| crystal | symmetry | case | functional | remark | result |
|---|---|---|---|---|---|
| Si(001)-(2×1):H surface with SB steps of the rebonded type, bare only at the reaction site | - | reaction SiHCl3(g) → SiCl3* + H* (dissociative adsorption) at the two atoms of the upper terrace's last dimer (bare Si and bare Si), 4.73 nm² slab cell | rev-vdW-DF2//r2SCAN+rVV10 | r2SCAN+rVV10 missed its lab check on barriers | activation barrier (from the adsorbed state) 0.37 eV; transition-state energy (relative to the separated reactants) 0.03 eV; reverse barrier 2.31 eV; overall barrier (largest rise from any state to a later one) 0.37 eV |
| reaction Ti(N(CH3)2)Cp(NH)* → Ti(N(CH3)2)(Cp)* + NH* on N/Ti-terminated TiN(100) | - | - | RPBE//rev-vdW-DF2 | this method puts whole depositions too far uphill | reaction energy (each species adsorbed separately) 1.72 eV |
| Sc adatom on a freestanding h-BN monolayer | - | - | HSE06 | such sites, shapes and spins missed their lab check | net spin moment (charge 0) 1 μB; distance from the Sc atom to its nearest neighbour, N (charge 0) 4.10 Å; Bader charge of the Sc atom (charge 0) 0.06 e; net spin moment (charge -1) 2 μB; distance from the Sc atom to its nearest neighbour, N (charge -1) 2.39 Å; Bader charge of the Sc atom (charge -1) -0.01 e |
| beta-Si3N4 | P63/m | Si on N's site next to interstitial H, charge -1, spin 1/2, on the N site with 3 Si at a mean 1.74 Å, about C1 symmetry, nucleus: H with 1 Si at 1.57 Å, part of the defect, 1.57 Å from the atom with the most spin | r2SCAN on HSE06 geometries | this charge is never the stable one | isotropic ¹H hyperfine coupling a 369 MHz; axial ¹H hyperfine coupling b (A∥ = a + 2b) 1.36 MHz; net spin on the atom (in its Voronoi cell) 0.208 electrons |
| low-density amorphous structure of InGaZnO4 at 4.75 grams per cubic centimetre | - | In atom (bonded to 5 O; 3.61 Å from the defect) at an O vacancy (charge 0; the missing O was bonded to 2 Ga and 1 Zn; nearest metals Ga at 2.1 Å, Ga at 2.4 Å, Zn at 2.6 Å, In at 3.6 Å and In at 3.6 Å) | HSE06 on r2SCAN geometries | such values missed their lab check, which had only other elements; a learned potential made the glass | quadrupole coupling C_Q of ¹¹⁵In 296 MHz |
| N at the Cu(111)/bilayer graphene coincidence interface | - | solute density one per 0.66 nm², 12:13 coincidence cell, 16.1° rotation, graphene strained by -1.5% and -1.5% | r2SCAN+rVV10 | not checked against measurements; an idealized interface, with no sites tried inside the graphene | free-surface segregation energy from an interstitial site in bulk Cu (negative if bound) (solute on the Cu fracture surface) -0.68 eV |
| Pca2₁ HfO2 | - | in-plane lattice fixed to the polar phase's (001) plane at -3% biaxial strain, most stable orientation of this phase | r2SCAN+rVV10 | - | mean Bader charge of Hf 2.73 e; mean Bader charge of O -1.36 e |
| Al | Fm-3m | Si-H pair (Si on Al's site and interstitial H), 108-site supercell, 3.26 Å apart, sharing 2 host neighbours, H beside 4 Al | r2SCAN | - | shortest H-Al distance 1.84 Å |
| gas-phase reaction IrF6 → IrF5 + F | - | - | a collision-limit estimate on PBE0-D3(BJ) | not checked against measurements | log10 of an upper bound on the high-pressure rate constant in s⁻¹ (200 °C) -14.9; log10 of an upper bound on the high-pressure rate constant in s⁻¹ (300 °C) -9.0; log10 of an upper bound on the high-pressure rate constant in s⁻¹ (400 °C) -4.9 |
| bare Rh(111) | - | O atom (bonded to H and C, and to Rh of the surface) of intact adsorbed MeOH, coverage 1.01 per nm² | r2SCAN on r2SCAN+rVV10 geometries | - | Bader charge of O (ground state) -1.16 e; Bader charge of O (with the core hole, counting its charge) -1.07 e; adsorbate's gain of Bader electrons with the core hole (which overstates the charge transfer) 0.44 |
| α-gallium(III) nitride | - | Mg interstitial defect (Mg(i)), charge state +2, free-carrier scattering neglected, defect concentration 1 × 10²⁰ cm⁻³, directionally averaged | PBEsol (partly with r2SCAN force constants) + T-matrix and Boltzmann transport | the same calculation in r2SCAN missed its lab check on dopants that give free carriers; the defect's scattering is probably a little low | lattice thermal conductivity at 300 K (free paths limited by boundaries to 20 nm) 13.7 W/(m K); lattice thermal conductivity at 300 K (free paths limited by boundaries to 100 nm) 27.6 W/(m K); lattice thermal conductivity at 300 K (free paths limited by boundaries to 1000 nm) 57.3 W/(m K) |
| cation-deficient wurtzite AlN with 2.08% of cation sites vacant to compensate O on 6.25% of anion sites | - | (0001) film at +1% biaxial strain, Al47N45O3 cell, single domain | r2SCAN+rVV10 | - | clamped-ion piezoelectric constant e33 -0.37 C/m²; internal-strain part of the piezoelectric constant e33 2.03 C/m²; clamped-ion elastic constant C33 440 GPa |